formula & system & theory & remark & Fermi contact term for ⁶⁹Ga [MHz] & axial hyperfine coupling constant b of ⁶⁹Ga (with A∥ = a + 2b) [MHz] \\
\hline
GaN & substitutional Mg on the Ga site adjacent to substitutional Zn on the Ga site (Mg_Ga–Zn_Ga), charge 0, spin 1, about Cs symmetry, nucleus: Ga with 4 N at 1.93 to 1.95 Å, 3.76 Å from the atom with the most spin, mean of 2 alike & r2SCAN on HSE06 geometries & probably depends on the cell's size; the isotropic part lacks core polarization; in a test radical the isotropic part was over 25% off the all-electron value & -24.3 & 0.77 \\